| Crystal | Symmetry | Theory | Result |
|---|---|---|---|
| TiFe<sub>4</sub>Ga<sub>3</sub> | Pmmm, #47 | r2SCAN | magnetic moment 1.13 Bohr magnetons per atom |
| ZnMnO<sub>2</sub> | Pna2<sub>1</sub>, #33 | r2SCAN+U shifted to the HSE06 gap | long-wavelength refractive index 1.97; clamped-ion dielectric permittivity ε(∞) 3.87; refractive index at 589 nm 2.09; static electronic birefringence 0.008; Δn(589 nm) 0.032; energy at which direct absorption first reaches 1 per micrometre 2.29 eV |
| Li<sub>3</sub>AgCl<sub>4</sub> | Pmn2<sub>1</sub>, #31 | r2SCAN | per-atom electron population of the occupied Ag(4d) states 9.9; centre of gravity of the occupied Ag 4d states with respect to the top of the valence band -1.16 eV; per-atom electron population of the occupied Cl(3p) states 5.7; centre of gravity of the occupied Cl 3p states with respect to the top of the valence band -2.19 eV |
| Nb2WMo | F-43m | r2SCAN | atomic volume 16.7 A^3/atom |